DFT results

We ran HSEsol on Ga15ZnCu15CaTe32 (space group P1, no. 1) and found that its magnetization M is 0.0 μB per atom. We ran r²SCAN on Ga2Ir2Ru2CsAs2 (space group P-4m2, no. 115) and found that its magnetization M is 0.0 μB per atom. When WCoSi (tungsten cobalt silicide) (space group Pnma, no. 62) is calculated with r²SCAN (remark: the magnetic order is undecided), the magnetization M is 0.0 μB per atom. When PdRb2Cs2Te2Cl2 (space group Cmmm, no. 65) is calculated with rev-vdW-DF2, the magnetization M is 0.0 μB per atom. We ran r²SCAN on La4C5 (lanthanum carbide) (space group Pbam, no. 55) and found that its magnetization M is 0.0 μB per atom. We ran r2SCAN+U on IrTi2GaLi2O8 (space group P2_12_12_1, no. 19) and found that its magnetization M is 0.0 μB per atom. When GeSO4 (space group Pnma, no. 62) is calculated with HSE06, the magnetization M is 0.0 μB per atom. When Al2ZnCuLiSe2S3 (space group C222_1, no. 20) is calculated with HSE06, the magnetization M is 0.0 μB per atom. We ran r2SCAN+U on α-nickel(II) molybdate (remark: the magnetic order is undecided) and found that its magnetization M is 0.3 μB per atom. We ran r²SCAN on CoTiPo (space group F-43m, no. 216) and found that its magnetization M is 0.0 μB per atom. When Hf5CuAu3 (space group I4mm) is calculated with r²SCAN (remark: the magnetic order is undecided), the magnetization M is 0.0 μB per atom. We ran r2SCAN+rVV10 on KPd2InGe (potassium palladium indium germanide) (space group P4/nmm, no. 129) and found that its magnetization M is 0.0 μB per atom. We ran r²SCAN on silicon(IV) selenide (space group I-43m, no. 217) and found that its magnetization M is 0.0 μB per atom. We ran r2SCAN+rVV10 on intermetallic PtHgCd2 (space group Fm-3m, no. 225) and found that its magnetization M is 0.0 μB per atom. When Cs12Mg11OsCl36 (cesium magnesium osmium chloride) (space group P-31m, no. 162) is calculated with r2SCAN+rVV10, the magnetization M is 0.0 μB per atom. When dipotassium trimolybdate (space group Pnma, no. 62) is calculated with r²SCAN, the magnetization M is 0.0 μB per atom. We ran r²SCAN on CrNiP2 (chromium nickel phosphide) (space group P6_3/mmc, no. 194) and found that its magnetization M is 0.0 μB per atom. We ran HSE06+D3 on CaIn2Se4 (calcium indium selenide) (space group Fddd, no. 70) and found that its magnetization M is 0.0 μB per atom. We ran r2SCAN+U on LaK2Sb3O10 (space group P23, no. 195) and found that its magnetization M is 0.0 μB per atom. We ran r²SCAN on Zr4Si4As2SeS (space group P4mm, no. 99) and found that its magnetization M is 0.0 μB per atom. We ran r²SCAN on La2W2O9 (lanthanum tungsten oxide) (space group P2_1/c, no. 14) and found that its magnetization M is 0.0 μB per atom. We ran r2SCANh on BaAuSb (space group F-43m) and found that its magnetization M is 0.0 μB per atom. We ran r2SCAN+rVV10 on ThRh2As (thorium rhodium arsenide) (space group P2_1/c, no. 14) and found that its magnetization M is 0.0 μB per atom. When Ba3Si4S (space group I4/mcm, no. 140) is calculated with r²SCAN, the magnetization M is 0.0 μB per atom.